Calculated properties

At the a learned potential (on structures that it relaxed and DFT didn't) level, Ta3C (space group R-3m) (ion: O, by: interstitial, directions: 1) shows a MLIP migration barrier of interstitial O along the lowest-energy path of 1.16 eV.